We ran r²SCAN on RhPt in R-3m and found that its mean atoms-in-molecules (AIM) charge on Rh is 0.10 e and its mean atoms-in-molecules (AIM) charge on Pt is -0.10 e.

We ran r²SCAN on LaPdZnSi2 in I-4m2 and found that its real part of the dielectric function at 633 nm is 3.4 and its imaginary dielectric function ε_2(633 nm) is 17.

We ran r²SCAN on LaVON in P4/nmm and found that its La-5d N(E_F) per eV per La atom is 0.082, its La-4f N(E_F) per eV per La atom is 0.040, its V-3d N(E_F) per eV per V atom is 1.24, its O-2p N(E_F) per eV per O atom is 0.009 and its N-2p N(E_F) per eV per N atom is 0.063.

We ran r2SCAN+rVV10 on Sn3Bi in Fm-3m and found that its λ at the reflectance dip is 600 nm and its reflectivity at the dip wavelength is 81 %.

When TlCe(CO3)2 in C2/c is calculated with r2SCAN+U, the magnetic moment at the Ce site is 0.95 Bohr magnetons.

When LiCe2O2S2 in C2/m is calculated with r²SCAN, the 3p orbital population per S atom (occupied states) is 4.7 and the DOS-weighted average of E − E_F over occupied S 3p states is -2.47 eV.

We ran r²SCAN on Mg3TaPt12 in P4/mmm and found that its formation energy is -0.69 eV per atom.

We ran r2SCAN+rVV10 on LaBi3S6 in P21/m and found that its energy above the ground-state hull is 3 meV/atom, its atomisation energy per atom is 4.01 eV per atom, its crystal density is 6.13 g/cc and its ΔE_f with SOC is -0.880 eV per atom.

When CsAgZrSe2S in P21/m is calculated with r2SCAN+rVV10, the 5p orbital population per Cs atom (occupied states) is 6.0, the mean energy of the filled cesium 5p states measured from the valence band edge is -8.39 eV, the 4d orbital population per Ag atom (occupied states) is 9.8, the mean energy of the filled silver 4d states measured from the valence band edge is -3.97 eV, the 4d orbital population per Zr atom (occupied states) is 2.6 and the 4p orbital population per Se atom (occupied states) is 4.8.

When CsTlSe4 in Cm is calculated with r2SCAN + spin-orbit coupling, the r2SCAN+SOC band gap is 0.14 eV.

When BaRuV2O8 in P-3 is calculated with r2SCAN shifted to the HSE06 gap, the n(E ⊥ c) at 589 nm is 0.96 and the index of refraction along c at a wavelength of 589 nm is 2.25.

We ran r²SCAN on Fr3MnH6 in Fm-3m and found that its average Bader volume per Fr atom is 41.6 Å3, its average Bader volume per Mn atom is 11.8 Å3 and its average Bader volume per H atom is 12.6 Å3.

We ran r²SCAN on SrNiPdAs2 in P4/nmm and found that its Im ε_inter at ħω = 0.5 eV is 75, its Im ε_inter at ħω = 0.75 eV is 41, its Im ε_inter at ħω = 1 eV is 36, its Im ε_inter at ħω = 1.25 eV is 17, its Im ε_inter at ħω = 1.5 eV is 11 and its Im ε_inter at ħω = 2 eV is 6.8.

When Ti2CuGa3 in Cm is calculated with r²SCAN, the elastic modulus c44 is 86.8 GPa, the elastic modulus c55 is 67.3 GPa, the elastic modulus c66 is 85.6 GPa, the elastic modulus c15 is 15.0 GPa, the elastic modulus c25 is -2.4 GPa and the elastic modulus c35 is 25.5 GPa.

When LaCuAu4Ga2 in R-3m is calculated with r²SCAN, the real part of the dielectric function at 633 nm is -11 and the imaginary dielectric function ε_2(633 nm) is 15.

We ran r²SCAN on BaGeRuO6 in P312 and found that its energy separation to the next valence band of the same spin is 0.20 eV.